* SiH₄(a) → SiH₃(a) + H(a) on the Ru(0001) surface with a preadsorbed chlorine density of 6.9 atoms/nm², supercell area of 1.02 nm²: harmonic transition-state theory on optB88-vdW//rev-vdW-DF2 (remark: the same calculation in rev-vdW-DF2 missed its lab check on clean surfaces' barriers; any barrier to entering the layer is left out) log10 of the reaction probability per collision from the gas (300 °C, if the layer doesn't block it) 0.0